Simulation summary

CsZnGaF6 (P312), keeping the CsZnAlF6 lattice by DFT-PBEsol (remark: without LO-TO splitting) → highest-frequency Γ mode without LO–TO splitting 510 cm-1
Ba2SrCa (P4mm) by DFT-PBEsol (remark: without LO-TO splitting) → highest-frequency Γ mode without LO–TO splitting 127 cm-1